Calculated properties

| Compound | Space group | Case | Functional | Largest host-atom relaxation distance [angstrom] |
|---|---|---|---|---|
| MnPtNi2 | P4/mmm, no. 123 | neutral O interstitial (O(i)), 32-atom cell | r2SCAN | 0.165 |